Computed values

* BaAuInO4 (space group P2_1/m, #11): DFT-r2SCAN magnetic moment 0.00 μB/atom